Q: What does r²SCAN+rVV10 give for Ga2MgTe4 [No. 82]?
A: The ΔEf is -0.57 eV atom⁻¹.